{"formula": "conversion of aqueous [Ca(H₂O)₈]²⁺ to [Ca(H₂PO₄)(H₂O)₇]⁺ by uptake of H₂PO₄⁻ and loss of H₂O", "case": "ligand, in any protonation state: phosphate", "xc": "ωB97M-V/SMD//B3LYP-D4 with 12 explicit outer waters", "remark": "this method missed its lab check; the method's mean absolute error on like measurements is 1.8 log units", "common logarithm of the equilibrium binding constant at 25 °C": -0.2, "ΔrG° at 25 °C [kJ mol⁻¹]": 1.2}
{"formula": "aqueous complex formation ([Ni(H₂O)₆]^2+ + C₈H₄O₄^2- = [Ni(C₈H₄O₄)(H₂O)₅] + H₂O)", "case": "ligand, in any protonation state: phthalate", "xc": "r2SCAN-D4/SMD//B3LYP-D4 with no outer waters", "remark": "the same calculation in ωB97M-V/SMD missed its lab check; the method's mean absolute error on like measurements is 8.8 log units", "common logarithm of the equilibrium binding constant at 25 °C": 14.0}
{"formula": "[Cr(H₂O)₆]^3+ + H₃SiO₄^- <=> [Cr(H₃SiO₄)(H₂O)₅]^2+ + H₂O (aqueous)", "case": "ligand, in any protonation state: silicate", "xc": "ωB97M-V/SMD//B3LYP-D4 with 12 explicit outer waters", "remark": "this method missed its lab check; the method's mean absolute error on like measurements is 1.8 log units", "common logarithm of the equilibrium binding constant at 25 °C": 6.4, "ΔrG° at 25 °C [kJ mol⁻¹]": -36.6}
{"formula": "the aqueous equilibrium [Co(H2O)6]²⁺ + C3H3NS ⇌ [Co(C3H3NS)(H2O)5]²⁺ + H2O", "case": "ligand, in any protonation state: thiazole", "xc": "ωB97M-V/SMD//B3LYP-D4 with 12 explicit outer waters", "remark": "this method missed its lab check; the method's mean absolute error on like measurements is 1.8 log units", "common logarithm of the equilibrium binding constant at 25 °C": 5.0, "ΔrG° at 25 °C [kJ mol⁻¹]": -28.3}
{"formula": "the aqueous equilibrium [Ni(H2O)6]²⁺ + C6H4N3⁻ ⇌ [Ni(C6H4N3)(H2O)5]⁺ + H2O", "case": "ligand, in any protonation state: benzotriazole", "xc": "PBE0-D3(BJ)/SMD//B3LYP-D4 with 12 explicit outer waters", "remark": "the same calculation in ωB97M-V/SMD missed its lab check; the method's mean absolute error on like measurements is 2.2 log units", "common logarithm of the equilibrium binding constant at 25 °C": 8.1}
{"formula": "ligand-exchange equilibrium [Sn(NH₃)(H₂O)₅]²⁺ + NH₃ ⇌ [Sn(NH₃)₂(H₂O)₂]²⁺ + 3 H₂O in water", "xc": "r2SCAN-D4/SMD//B3LYP-D4 with 12 explicit outer waters", "remark": "the same calculation in ωB97M-V/SMD missed its lab check; the method's mean absolute error on like measurements is 1.9 log units", "common logarithm of the equilibrium binding constant at 25 °C": 5.9}
{"formula": "ligand substitution [Ru(H₂O)₆]³⁺ + C₃H₆NO₃⁻ → [Ru(C₃H₆NO₃)(H₂O)₄]²⁺ + 2 H₂O in water", "case": "ligand, in any protonation state: L-serinate", "xc": "ωB97M-V/SMD//B3LYP-D4 with 12 explicit outer waters", "remark": "this method missed its lab check; the method's mean absolute error on like measurements is 1.8 log units", "common logarithm of the equilibrium binding constant at 25 °C": 13.0, "ΔrG° at 25 °C [kJ mol⁻¹]": -74.0}
{"formula": "formation of [PbF(H₂O)₃]⁺ from [Pb(H₂O)₆]²⁺ and F⁻ in aqueous solution with release of 3 H₂O", "xc": "ωB97M-V/SMD//B3LYP-D4 with no outer waters", "remark": "this method missed its lab check; the method's mean absolute error on like measurements is 8.1 log units", "common logarithm of the equilibrium binding constant at 25 °C": 17.5, "ΔrG° at 25 °C [kJ mol⁻¹]": -99.9}
{"formula": "the aqueous equilibrium [AlF4(H2O)2]⁻ + F⁻ ⇌ [AlF5(H2O)]²⁻ + H2O", "xc": "ωB97M-V/C-PCM//B3LYP-D4 with no outer waters", "remark": "the same calculation in ωB97M-V/SMD missed its lab check", "common logarithm of the equilibrium binding constant at 25 °C": 9.7}
{"formula": "solution-phase equilibrium HS⁻ + [Zn(H₂O)₆]²⁺ ⇌ [Zn(HS)(H₂O)₄]⁺ + 2 H₂O (solvent: water)", "case": "ligand, in any protonation state: sulfide", "xc": "DLPNO-CCSD(T)/CBS//B3LYP-D4 plus ωB97M-V/SMD solvation with no outer waters", "remark": "the same calculation in ωB97M-V/SMD missed its lab check; the method's mean absolute error on like measurements is 9.5 log units", "common logarithm of the equilibrium binding constant at 25 °C": 15.2}
{"formula": "the aqueous equilibrium [Pt(H2O)4]²⁺ + C2H7NO ⇌ [Pt(C2H7NO)(H2O)2]²⁺ + 2 H2O", "case": "ligand, in any protonation state: ethanolamine", "xc": "r2SCAN-D4/SMD//B3LYP-D4 with 12 explicit outer waters", "remark": "the same calculation in ωB97M-V/SMD missed its lab check; the method's mean absolute error on like measurements is 1.9 log units", "common logarithm of the equilibrium binding constant at 25 °C": 14.3}
{"formula": "aqueous-phase conversion of [Ru(H₂O)₆]³⁺ to [Ru(C₂H₈N₂)(H₂O)₄]³⁺ by uptake of neutral C₂H₈N₂ and loss of 2 H₂O", "case": "ligand, in any protonation state: ethylenediamine", "xc": "PBE0-D3(BJ)/SMD//B3LYP-D4 with 12 explicit outer waters", "remark": "the same calculation in ωB97M-V/SMD missed its lab check; the method's mean absolute error on like measurements is 2.2 log units; a structure keeps a stray imaginary mode", "common logarithm of the equilibrium binding constant at 25 °C": 22.6}
{"formula": "stepwise complex formation [CrF₄(H₂O)₂]⁻ + F⁻ ⇌ [CrF₅(H₂O)]²⁻ + H₂O in water", "xc": "LC-ωPBE-D3(BJ)/SMD//B3LYP-D4 with no outer waters", "remark": "the same calculation in ωB97M-V/SMD missed its lab check; the method's mean absolute error on like measurements is 8.8 log units", "common logarithm of the equilibrium binding constant at 25 °C": 9.1}
{"formula": "aqueous-phase conversion of [Bi(H₂O)₈]³⁺ to [Bi(SO₄)(H₂O)₆]⁺ by uptake of SO₄²⁻ and loss of 2 H₂O", "case": "ligand, in any protonation state: sulfate", "xc": "LC-ωPBE-D3(BJ)/SMD//B3LYP-D4 with no outer waters", "remark": "the same calculation in ωB97M-V/SMD missed its lab check; the method's mean absolute error on like measurements is 8.8 log units", "common logarithm of the equilibrium binding constant at 25 °C": 14.6}
{"formula": "displacement of 3 H₂O from aqueous [Zn(C₆H₄O₂)(H₂O)₄] by C₆H₄O₂²⁻ to form [Zn(C₆H₄O₂)₂(H₂O)]²⁻", "case": "ligand, in any protonation state: catecholate", "xc": "PBE0-D3(BJ)/SMD//B3LYP-D4 with 12 explicit outer waters", "remark": "the same calculation in ωB97M-V/SMD missed its lab check; the method's mean absolute error on like measurements is 2.2 log units", "common logarithm of the equilibrium binding constant at 25 °C": 11.3}
{"formula": "C₂H₃N₃ binding to [In(C₂H₃N₃)(H₂O)₅]³⁺ in water (giving [In(C₂H₃N₃)₂(H₂O)₄]³⁺ + H₂O)", "case": "ligand, in any protonation state: 1,2,4-triazole", "xc": "ωB97M-V/SMD//B3LYP-D4 with no outer waters", "remark": "this method missed its lab check; the method's mean absolute error on like measurements is 8.1 log units", "common logarithm of the equilibrium binding constant at 25 °C": 1.1, "ΔrG° at 25 °C [kJ mol⁻¹]": -6.4}
{"formula": "stepwise complex formation [CoF₄(H₂O)₂]⁻ + F⁻ ⇌ [CoF₅(H₂O)]²⁻ + H₂O in water", "xc": "PBE0-D3(BJ)/SMD//B3LYP-D4 with 12 explicit outer waters", "remark": "the same calculation in ωB97M-V/SMD missed its lab check; the method's mean absolute error on like measurements is 2.2 log units; a species may have a lower form", "common logarithm of the equilibrium binding constant at 25 °C": -2.8}
{"formula": "conversion of aqueous [Fe(H₂O)₆]²⁺ to [Fe(C₆H₄N₃)(H₂O)₅]⁺ by uptake of C₆H₄N₃⁻ and loss of H₂O", "case": "ligand, in any protonation state: benzotriazole", "xc": "PBE0-D3(BJ)/SMD//B3LYP-D4 with no outer waters", "remark": "the same calculation in ωB97M-V/SMD missed its lab check; the method's mean absolute error on like measurements is 8.8 log units", "common logarithm of the equilibrium binding constant at 25 °C": 7.3}
{"formula": "solution-phase equilibrium C₂H₄NO₂⁻ + [Ca(H₂O)₉]²⁺ ⇌ [Ca(C₂H₄NO₂)(H₂O)₅]⁺ + 4 H₂O (solvent: water)", "case": "ligand, in any protonation state: glycinate", "xc": "PBE0-D3(BJ)/SMD//B3LYP-D4 with no outer waters", "remark": "the same calculation in ωB97M-V/SMD missed its lab check; the method's mean absolute error on like measurements is 8.8 log units", "common logarithm of the equilibrium binding constant at 25 °C": 10.6}
{"formula": "the aqueous equilibrium [Ru(H2O)6]³⁺ + C6H5N3 ⇌ [Ru(C6H5N3)(H2O)5]³⁺ + H2O", "case": "ligand, in any protonation state: benzotriazole", "xc": "r2SCAN-D4/SMD//B3LYP-D4 with 12 explicit outer waters", "remark": "the same calculation in ωB97M-V/SMD missed its lab check; the method's mean absolute error on like measurements is 1.9 log units; a structure keeps a stray imaginary mode", "common logarithm of the equilibrium binding constant at 25 °C": 4.9}
{"formula": "[Fe(H₂O)₆]^3+ + C₃H₆NO₂^- <=> [Fe(C₃H₇NO₂)(OH)(H₂O)₄]^2+ + H₂O (aqueous)", "case": "ligand, in any protonation state: L-alaninate", "xc": "ωB97M-V/C-PCM//B3LYP-D4 with no outer waters", "remark": "the same calculation in ωB97M-V/SMD missed its lab check", "common logarithm of the equilibrium binding constant at 25 °C": 36.0}
{"formula": "reaction [Cu(H₂O)₄]⁺ + C₃H₃N₂⁻ ⇌ [Cu(C₃H₄N₂)(OH)] + 3 H₂O in aqueous solution", "case": "ligand, in any protonation state: imidazole", "xc": "ωB97M-V/C-PCM//B3LYP-D4 with no outer waters", "remark": "the same calculation in ωB97M-V/SMD missed its lab check", "common logarithm of the equilibrium binding constant at 25 °C": 18.5}
{"formula": "ligand exchange [Sn(H₂O)₅]²⁺ + C₃H₂O₄²⁻ ⇄ [Sn(C₃H₂O₄)(H₂O)₂]⁰ + 3 H₂O in aqueous medium", "case": "ligand, in any protonation state: malonate", "xc": "PBE0-D3(BJ)/SMD//B3LYP-D4 with 12 explicit outer waters", "remark": "the same calculation in ωB97M-V/SMD missed its lab check; the method's mean absolute error on like measurements is 2.2 log units", "common logarithm of the equilibrium binding constant at 25 °C": 5.8}
{"formula": "conversion of aqueous [Ni(H₂O)₆]²⁺ to [Ni(CN)(H₂O)₅]⁺ by uptake of CN⁻ and loss of H₂O", "case": "ligand, in any protonation state: cyanide", "xc": "ωB97M-V/C-PCM//B3LYP-D4 with no outer waters", "remark": "the same calculation in ωB97M-V/SMD missed its lab check", "common logarithm of the equilibrium binding constant at 25 °C": 12.8}
{"formula": "stepwise complex formation [TiF₅(H₂O)]⁻ + F⁻ ⇌ [TiF₆]²⁻ + H₂O in water", "xc": "PBE0-D3(BJ)/SMD//B3LYP-D4 with no outer waters", "remark": "the same calculation in ωB97M-V/SMD missed its lab check; the method's mean absolute error on like measurements is 8.8 log units", "common logarithm of the equilibrium binding constant at 25 °C": 14.9}
{"formula": "NH₃ binding to [Ir(NH₃)(H₂O)₅]³⁺ in water (giving [Ir(NH₃)₂(H₂O)₄]³⁺ + H₂O)", "xc": "DLPNO-CCSD(T)/CBS//B3LYP-D4 plus ωB97M-V/SMD solvation with no outer waters", "remark": "the same calculation in ωB97M-V/SMD missed its lab check; the method's mean absolute error on like measurements is 9.5 log units", "common logarithm of the equilibrium binding constant at 25 °C": 15.8}
{"formula": "NH₂OH binding to [Ce(H₂O)₈]³⁺ in water (giving [Ce(NH₂OH)(H₂O)₇]³⁺ + H₂O)", "case": "ligand, in any protonation state: hydroxylamine", "xc": "PBE0-D3(BJ)/SMD//B3LYP-D4 with 12 explicit outer waters", "remark": "the same calculation in ωB97M-V/SMD missed its lab check; the method's mean absolute error on like measurements is 2.2 log units", "common logarithm of the equilibrium binding constant at 25 °C": 2.5}
{"formula": "[BiF₂(H₂O)₅]⁺(aq) + F⁻(aq) ⇌ [BiF₃(H₂O)₂](aq) + 3 H₂O", "xc": "r2SCAN-D4/SMD//B3LYP-D4 with no outer waters", "remark": "the same calculation in ωB97M-V/SMD missed its lab check; the method's mean absolute error on like measurements is 8.8 log units", "common logarithm of the equilibrium binding constant at 25 °C": 20.3}
{"formula": "C₃H₃NS binding to [Ru(H₂O)₆]³⁺ in water (giving [Ru(C₃H₃NS)(H₂O)₅]³⁺ + H₂O)", "case": "ligand, in any protonation state: thiazole", "xc": "PBE0-D3(BJ)/SMD//B3LYP-D4 with no outer waters", "remark": "the same calculation in ωB97M-V/SMD missed its lab check; the method's mean absolute error on like measurements is 8.8 log units", "common logarithm of the equilibrium binding constant at 25 °C": 8.0}
{"formula": "the aqueous equilibrium [Ga(H2O)6]³⁺ + C4H4O6²⁻ ⇌ [Ga(C4H4O6)(H2O)4]⁺ + 2 H2O", "case": "ligand, in any protonation state: L-tartrate", "xc": "ωB97M-V/SMD//B3LYP-D4 with no outer waters", "remark": "this method missed its lab check; the method's mean absolute error on like measurements is 8.1 log units", "common logarithm of the equilibrium binding constant at 25 °C": 20.1, "ΔrG° at 25 °C [kJ mol⁻¹]": -114.8}
{"formula": "NH₃ binding to [Ir(NH₃)₃(H₂O)₃]³⁺ in water (giving [Ir(NH₃)₄(H₂O)₂]³⁺ + H₂O)", "xc": "r2SCAN-D4/SMD//B3LYP-D4 with 12 explicit outer waters", "remark": "the same calculation in ωB97M-V/SMD missed its lab check; the method's mean absolute error on like measurements is 1.9 log units", "common logarithm of the equilibrium binding constant at 25 °C": 9.1}
{"formula": "[Ga(H₂O)₆]^3+ + C₆H₅O^- <=> [Ga(C₆H₅O)(H₂O)₅]^2+ + H₂O (aqueous)", "case": "ligand, in any protonation state: phenolate", "xc": "r2SCAN-D4/SMD//B3LYP-D4 with no outer waters", "remark": "the same calculation in ωB97M-V/SMD missed its lab check; the method's mean absolute error on like measurements is 8.8 log units", "common logarithm of the equilibrium binding constant at 25 °C": 15.9}